Calculated properties

cobalt vanadium chloride CoV₂Cl₆ (space group Pnn2, orthorhombic); r2SCAN+U+rVV10; formation energy -1.37 eV per atom
actinium aluminum titanium oxide Ac₂AlTiO₆ (space group I4/mmm, tetragonal); r2SCAN+U; net magnetic moment 0.00 μB per atom
Y-Zn compound YZn₂ (space group Imma, orthorhombic); DFT (PBE); shear modulus 40 GPa; Young's modulus 99 GPa
yttrium palladium zinc silicide YPdZnSi₂ (space group I4̄m2, tetragonal); r2SCAN meta-GGA; volume 16.8 Å³ per atom